Simulation summary

When the reaction [C11H26NSi]* + Hf(NMe2)4 → NMe2* + [C11H26NSi]Hf(NMe2)3* (Hf(NMe2)4 = tetrakis(dimethylamido)hafnium) at a full inhibitor layer of (dimethylamino)dimethyl(octyl)silane (bound by SiMe2(nOct)(NMe2) → SiC12H28N* + ½ H2; 1.9 per nm²), less one molecule per cell, on Ru(0001) (clean surface) (1.57 nm² periodic slab, gas held at 10 Pa) is calculated with transition-state theory on rev-vdW-DF2//r2SCAN+rVV10 (remark: not checked against measurements; from a constrained structure, not a true saddle; the final products' energy is unknown; the reference layer relaxed to a lower form; with estimated vibrations), the log10(net TOF / s⁻¹) at 150 °C, without competing reactions is -26.0, the log10(net TOF / s⁻¹) at 250 °C, without competing reactions is -22.3 and the log10(net TOF / s⁻¹) at 350 °C, without competing reactions is -19.8. We ran transition-state theory on HSE06-D3(BJ)//r2SCAN+rVV10 on the reaction C4H11O3Si* + H* → Si(nBu)(OH)3 at a full inhibitor layer of butyltrihydroxysilane (bound by Si(nBu)(OH)3 + OH* → SiC4H11O3* + H2O; 4.2 per nm²) on amorphous HfO2 with 6.7 OH per nm² (1.19 nm² cell) (remark: r2SCAN+rVV10 missed its lab check on layers' densities and losses; one patch of a glass that a learned potential made; the loss may only thin the layer; the reference surface relaxed to a lower form) and found that its log10(net TOF / s⁻¹) at 150 °C, without competing reactions is -6.5, its log10(net TOF / s⁻¹) at 250 °C, without competing reactions is -1.2, its log10(net TOF / s⁻¹) at 350 °C, without competing reactions is 2.4 and its log10(net TOF / s⁻¹) at 450 °C, without competing reactions is 5.0. We ran transition-state theory on HSE06-D3(BJ)//r2SCAN+rVV10 on the reaction [C4H9O3P]H* + Hf(MeCp)2Me(OMe) → [C4H9O3P]Hf(MeCp)2(OMe)* + CH4 (Hf(MeCp)2Me(OMe) = methoxo(methyl)bis(methylcyclopentadienyl)hafnium) at a full inhibitor layer of butylphosphonic acid (bound by BuPO3H2 + OH* → PC4H10O3* + H2O; 3.4 per nm²) on a-SiO₂ (4.1 OH/nm²) (1.45 nm² periodic slab, gas held at 10 Pa) (remark: not checked against measurements; a spectator ligand has slipped on or left its metal; from a constrained structure, not a true saddle; one patch of a glass that a learned potential made; the separated products may be too high; the slab has a lower form; the top may be a constrained point on the way into the layer; with estimated vibrations) and found that its log10(net TOF / s⁻¹) at 150 °C, without competing reactions is -11.3, its log10(net TOF / s⁻¹) at 250 °C, without competing reactions is -9.7 and its log10(net TOF / s⁻¹) at 350 °C, without competing reactions is -8.6. We ran transition-state theory on optB88-vdW//r2SCAN+rVV10 on the reaction Ru(dmpd)2 → Ru(dmpd)* + dmpd* (Ru(dmpd)2 = bis(2,4-dimethylpentadienyl)ruthenium) at a full inhibitor layer of butanethiol (bound by BuSH → C4H9S* + ½ H2; 6.1 per nm²) on Cu(111) (clean surface) (1.48 nm² periodic slab, gas held at 10 Pa) (remark: not checked against measurements; a surface atom is drawn up, over an unknown barrier; from a constrained structure, not a true saddle; the final products' energy is unknown; with estimated vibrations) and found that its log10(net TOF / s⁻¹) at 150 °C, without competing reactions is -40.6, its log10(net TOF / s⁻¹) at 250 °C, without competing reactions is -33.0 and its log10(net TOF / s⁻¹) at 350 °C, without competing reactions is -27.8. When the reaction Ru(tmm)(CO)3 → RuC7H6O3* (in which its C bonds to the surface's O; Ru(tmm)(CO)3 = tricarbonyl(trimethylenemethane)ruthenium) on bare a-Al₂O₃ (1.11 nm² periodic slab, gas held at 10 Pa) is calculated with transition-state theory on r2SCAN+rVV10 (remark: this method missed its lab check on sticking probabilities; one patch of a glass that a learned potential made; the adsorbed molecule has a nearly broken bond; the product can fall back, so it assumes a further step that takes 1 s; with estimated vibrations), the log10(net TOF / s⁻¹) at 150 °C, without competing reactions is -2.1, the log10(net TOF / s⁻¹) at 250 °C, without competing reactions is -3.3, the log10(net TOF / s⁻¹) at 350 °C, without competing reactions is -5.1 and the log10(net TOF / s⁻¹) at 450 °C, without competing reactions is -6.4. We ran transition-state theory on optB88-vdW//r2SCAN+rVV10 on the reaction [C2H6N]* + Ru(EtCp)(NC4H4) → EtCp* + [C2H6N]Ru(NC4H4) (Ru(EtCp)(NC4H4) = (ethylcyclopentadienyl)(pyrrolyl)ruthenium) at a full inhibitor layer of bis(dimethylamino)dimethylsilane (bound by SiMe2(NMe2)2 → SiC4H12N* + C2H6N*; 1.1 per nm²) on clean TiN(100) (1.78 nm² periodic slab, gas held at 10 Pa) (remark: not checked against measurements; from a constrained structure, not a true saddle; its electronic state is in doubt; the final products' energy is unknown; with estimated vibrations) and found that its log10(net TOF / s⁻¹) at 150 °C, without competing reactions is -36.9, its log10(net TOF / s⁻¹) at 250 °C, without competing reactions is -30.1 and its log10(net TOF / s⁻¹) at 350 °C, without competing reactions is -25.4. When the reaction SiH(NMe2)3 → SiH(NMe2)2* + NMe2* (SiH(NMe2)3 = tris(dimethylamino)silane) at a full inhibitor layer of butanethiol (bound by BuSH → C4H9S* + ½ H2; 6.1 per nm²), less one molecule per cell, on W(110) (clean surface) (1.48 nm² periodic slab, gas held at 10 Pa) is calculated with transition-state theory on rev-vdW-DF2//r2SCAN+rVV10 (remark: not checked against measurements; from a constrained structure, not a true saddle; the final products' energy is unknown; the inhibitors move aside, over an unknown barrier; the reference layer relaxed to a lower form; with estimated vibrations), the log10(net TOF / s⁻¹) at 150 °C, without competing reactions is -55.8, the log10(net TOF / s⁻¹) at 250 °C, without competing reactions is -45.9 and the log10(net TOF / s⁻¹) at 350 °C, without competing reactions is -39.2. When the reaction C4H7O* + H2O → butanal + OH* at a full inhibitor layer of butanal (bound by butanal → C4H7O* + H*; 3.8 per nm²) on bare C54-TiSi2(001) (1.57 nm² cell, gas at 10 Pa) is calculated with transition-state theory on rev-vdW-DF2//r2SCAN+rVV10 (remark: r2SCAN+rVV10 missed its lab check on layers' densities and losses; the loss may only thin the layer; the saddle covers only part of the step; the slab has a lower form), the log10(net TOF / s⁻¹) at 150 °C, without competing reactions is -2.0, the log10(net TOF / s⁻¹) at 250 °C, without competing reactions is 1.8, the log10(net TOF / s⁻¹) at 350 °C, without competing reactions is 3.6 and the log10(net TOF / s⁻¹) at 450 °C, without competing reactions is 3.4. When the reaction Mo(cht)(CO)3 → Mo(cht)(CO)2* + CO* (Mo(cht)(CO)3 = tricarbonyl(cycloheptatriene)molybdenum) at a full inhibitor layer of aniline (bound by aniline → C6H6N* + ½ H2; 2.6 per nm²) on Mo(110) (clean surface) (1.54 nm² periodic slab, gas held at 10 Pa) is calculated with transition-state theory on rev-vdW-DF2//r2SCAN+rVV10 (remark: not checked against measurements; from a constrained structure, not a true saddle; its electronic state is in doubt; the top is only an upper limit; the top may be a constrained point on the way into the layer; with estimated vibrations), the log10(net TOF / s⁻¹) at 150 °C, without competing reactions is -28.4, the log10(net TOF / s⁻¹) at 250 °C, without competing reactions is -23.9 and the log10(net TOF / s⁻¹) at 350 °C, without competing reactions is -20.7. We ran transition-state theory on HSE06-D3(BJ)//r2SCAN+rVV10 on the reaction MoCl5 → MoCl4* + Cl* at a full inhibitor layer of ethanol (bound by EtOH + OH* → C2H5O* + H2O; 4.5 per nm²) on hydroxylated m-ZrO₂(-111) with 4.5 bridging OH/nm² (1.33 nm² periodic slab, gas held at 10 Pa) (remark: not checked against measurements; from a constrained structure, not a true saddle; in the adsorbed product the ligand only bridges to the surface; no saddle was found; the product can fall back, so it assumes a further step that takes 1 s; with estimated vibrations) and found that its log10(net TOF / s⁻¹) at 250 °C, without competing reactions is 0.1, its log10(net TOF / s⁻¹) at 400 °C, without competing reactions is -3.0 and its log10(net TOF / s⁻¹) at 550 °C, without competing reactions is -5.0.